Compound & Space group & System & Method & Remark & Result \\
\hline
Pt-Au compound Pt$_{3}$Au$_{2}$ & No. 164 & neutral carbon at an interstitial site, 35-atom cell & HSE06 & - & density of states within about 0.4 eV of the Fermi level 0.512 states/eV per atom \\
Ti-V-Rh compound Ti$_{5}$VRh$_{6}$ & No. 71 & (001) face, 18.1 Å film & PBEsol & - & surface energy 2.4 J/m² \\
Co-Ni compound CoNi$_{3}$ & No. 123 & (110) face, 6.9 Å film & PBEsol & - & surface energy 2.7 J/m² \\
Pd$_{6}$BBi$_{2}$ (111) surface & No. 225 & 4.8 Å film & vdW-DF2 & doubtful & density of states within about 0.2 eV of the Fermi level 0.661 states/eV per atom \\
stannite Cu₂HgSnTe₄ & - & titanium replacing mercury (Ti_Hg), on 1 of 4 sublattice sites & r²SCAN & - & lattice constant a 6.256 Å; lattice constant c 12.35 Å; mean distance from the doped site to its 4 nearest neighbours 2.671 Å; change in volume per atom -0.240 % \\
GdAgSi (gadolinium silver silicide) & No. 189 & (10-10) face, 18.1 Å film & PBEsol & - & magnetic moment 2.3 μB per atom \\
AlSiTe & No. 166 & atomically thin sheet, 1 layer & LDA+SOC & - & formation energy -0.2 eV per atom \\
BaSr3Sn2O8 & Cm & - & PBE0 & doubtful: it includes the strain energy of another functional's geometry & energy of mixing from Sr2SnO4 and Ba2SnO4 in the Cmce structure 10.50 meV/atom \\
W-Mo-Ru compound WMo$_{2}$Ru$_{3}$ & No. 187 & (11-20) face, 4.1 Å film & PBEsol & - & calculated band gap 0.0 eV \\
ordered In$_{0.25}$Al$_{0.75}$P$_{0.75}$Sb$_{0.25}$ (11-20) surface & No. 160 & 4.1 Å film & HSE06 & - & calculated smallest direct gap 2.640 eV \\
Hf-Pd-Cu compound HfPd$_{2}$Cu & No. 139 & (100) face, 3.9 Å film & HISS+SOC & doubtful & density of states within about 0.2 eV of the Fermi level 0.645 states/eV per atom \\
ordered In$_{0.25}$Ga$_{0.5}$Al$_{0.25}$As & No. 82 & neutral vacant gallium site (site 1 of 2), 32-atom cell, from the pure elements & PBEsol & - & formation energy 3.3 eV \\
BaCdCr$_{2}$O$_{8}$ (barium cadmium chromium oxide) & No. 119 & - & DD-RSH-CAM & - & calculated band gap 5.4 eV \\
Ti-Nb-V compound TiNbV$_{4}$ & No. 216 & tungsten-for-niobium substitution, 1 in 4 & r²SCAN+SOC & - & density of states within about 0.4 eV of the Fermi level 1.560 states/eV per atom \\
BaRh$_{2}$F$_{12}$ (barium rhodium fluoride) & No. 2 & atomically thin sheet, 2 layers & rVV10 & - & cleavage energy 0.3 J/m² \\
AcSbOSe$_{2}$ & No. 129 & - & rVV10 & - & volume 26 Å³ per atom \\